Simulation summary

When ScRh3 (Pm-3m, cubic) is calculated with HSE06 (remark: not checked against measurements), the specific Sharvin conductance, (001) plane is 0.965 ×10¹⁵ S/m², the specific Sharvin conductance, (110) plane is 0.949 ×10¹⁵ S/m², the specific Sharvin conductance, (111) plane is 0.959 ×10¹⁵ S/m² and the ballistic conductance per area, mean over all planes is 0.958 ×10¹⁵ S/m².
When the reaction Si-OH + H2O → Si-OH + H2O of one molecule with one Si-OH bond in a-SiO2 with OH:Si = 1:6 (Si36O75H6 cell) (at one 1.62 Å bond picked as typical, with the attacked Si bonded to 4 O, and the leaving O to 1 H and 1 Si at an angle of 118° to the bond, at the transition state) is calculated with r2SCAN+rVV10 (remark: the glass is a bond-switching model; the highest of 2 saddles), the imaginary wavenumber ν̃‡ with the spectator glass atoms fixed is 598 cm^-1, the interatomic distance from the attacked Si center to the leaving-group O is 1.76 Å, the Si–O distance (attacked atom to the molecule's O) is 1.96 Å, the internuclear distance r from the transferred H to the O of the attacking molecule is 1.41 Å and the O···H distance (leaving atom to transferred atom) is 1.08 Å.
We ran r²SCAN on copper at the Σ7 (321)[-111] symmetric tilt grain boundary in fcc iridium (Ir substitutional site, 2.0 Å off the boundary plane, 1 solute/0.83 nm²) (remark: this method missed its lab check) and found that its E_seg vs. substitutional solute in bulk Ir (E_seg < 0: segregation favored) is -0.05 eV.
We ran r2SCAN on HSE06 geometries on Pt on Si's site next to interstitial H in diamond cubic Si (Fd-3m) (charge 0, spin 1/2, about Cs symmetry, nucleus: Si with 4 Si at 2.35 to 2.36 Å, 3.95 Å from the atom with the most spin, mean of 2 alike) (remark: the isotropic part lacks core polarization) and found that its ²⁹Si isotropic hyperfine coupling constant is -18.3 MHz and its ²⁹Si anisotropic HFCC A_aniso (A∥ = A_iso + 2A_aniso) is -3.15 MHz.
We ran optB88-vdW//rev-vdW-DF2 on SiH* → H* + Si* on Si-terminated tetragonal MoSi2(112) (remark: not checked against measurements; the surface itself rearranges) and found that its reaction energy relative to isolated adsorbed species, without coadsorbate interactions is -0.42 eV.
We ran r2SCAN on HSE06 geometries on As on N's site in β-Si3N4 (P63/m) (charge -1, spin 1/2, on the N site with 3 Si at a mean 1.74 Å, about C1 symmetry, nucleus: N with 3 Si at 1.70 to 1.77 Å, 1.77 Å from the atom with the most spin) (remark: this charge is never the stable one) and found that its quadrupolar coupling constant CQ for nitrogen-14 is -2.33 MHz and its integrated spin magnetization in the atom's Voronoi volume is 0.056 electrons.
We ran harmonic transition-state theory on optB88-vdW//rev-vdW-DF2 on the elementary step AlHCl2* + * → AlHCl* + Cl* on θ-CuAl2(001) with Al termination (remark: the same calculation in rev-vdW-DF2 missed its lab check on barriers) and found that its 200 °C forward rate constant, log10(k/s⁻¹) is 10.5, its 300 °C forward rate constant, log10(k/s⁻¹) is 10.9, its 400 °C forward rate constant, log10(k/s⁻¹) is 11.1, its log10 kb (s⁻¹ per site, unit coverages) at 300 °C is 10.1 and its reactive sticking coefficient at 300 °C (log10) is 0.0.
We ran r2SCAN-D4//PBE0-D3(BJ) on the gas-phase reaction SbH2(OiPr) → SbH2(OH) + propene (remark: not checked against measurements) and found that its enthalpy of activation at 298 K (one step) is 222.7 kJ/mol.
We ran r2SCAN+rVV10 on the reaction O-H* + O-Ti(OiPr)3* → (O)2Ti(OiPr)2* + iPrOH (later ligand exchange; following O-H* + Ti(OiPr)4 → O-Ti(OiPr)3* + iPrOH; the grafted Ti is bonded to one O and one OH of the surface) on OH-covered a-InGaZnO4 with 6.9 OH nm⁻² (1.16 nm² supercell) (remark: one patch of a glass that a learned potential made) and found that its zero-point vibrational energy correction to the barrier height is -0.04 eV and its ZPE(separated products) − ZPE(initial state) is -0.02 eV.
When Si–Si scission by OH⁻(aq) at SiH2-Si in a Si(100) cluster model (edge site, H-terminated Si10 cage) (1 M etchant, 3 more waters treated explicitly, associative channel) is calculated with r2SCAN-D4/SMD//B3LYP-D4 (remark: this method missed its lab check), the free energy of activation ΔG_act (25 °C, max. rise from reactants or any prior minimum) is 52.5 kJ/mol and the log10 k (Eyring, per bond, k in s⁻¹, 25 °C, 1 M etchant) is 3.6.
When an O atom (neighbours Ga at 1.81 Å (which has 4 O), Zn at 1.94 Å (5 O), Zn at 2.10 Å (4 O); 3.42 Å from the defect) at interstitial H (charge -1; as H on metal; nearest metals Zn at 1.8 Å, In at 1.9 Å, Zn at 2.8 Å, Ga at 3.0 Å and Zn at 3.2 Å) in a-In–Ga–Zn–O with cation ratio In:Ga:Zn = 1:2:1 is calculated with HSE06 ΔSCF on r2SCAN geometries (remark: not checked against measurements; a learned potential made the glass; usually not the lowest form at this charge; includes a lasting rearrangement of the glass; without the cell's charged background, about 0.2 eV higher per unit of positive charge), the EB(O 1s) − ⟨EB(O 1s, defect-free film)⟩ is -0.89 eV.
When a C atom (in C10H10ClHf; bonded to H, 2 C and Hf, and to Ru of the surface; one of 2 alike) of reacted HfCp2Cl2 (split into C10H10ClHf (on Ru) and Cl (on Ru)) on adsorbate-free Ru(0001) (0.99 nm⁻² coverage) is calculated with RPBE ΔSCF on r2SCAN+rVV10 geometries (remark: not checked against measurements; other products may be lower), the core-level C 1s binding-energy shift (relative to C bonded to H, 2 C and Hf in gaseous HfCp2Cl2, after adding the adsorbate-free surface's work function) is -0.97 eV.